A (001) slab of tetragonal Ga<sub>2</sub>Ir<sub>4</sub>SrGe<sub>4</sub> in #121 (film thickness 13.4 Å) was studied in hybrid DFT (HSE06), where its DOS within ~0.2 eV of E<sub>F</sub> equals 0.266 states/eV per atom.
Within DFT-PBEsol, a (11-20) slab of rhombohedral Ga<sub>2</sub>PtBa in #166 (film thickness 6.4 Å) (remark: doubtful) is found to have a DOS within ~0.2 eV of E<sub>F</sub> of 0.881 states/eV per atom.
orthorhombic Co<sub>5</sub>Ta in #65 was studied in DFT (r2SCAN), where its DOS within ~0.2 eV of E<sub>F</sub> equals 0.624 states/eV per atom, its spin polarisation of the electronic states near the Fermi level equals -62.78 % and its largest local spin magnetic moment μ<sub>spin</sub> equals 1.750 Bohr magnetons.
A (010) slab of orthorhombic GaAgSr<sub>2</sub> in #38 (film thickness 6.8 Å) was studied in hybrid DFT (HSE06), where its DOS within ~0.2 eV of E<sub>F</sub> equals 0.630 states/eV per atom.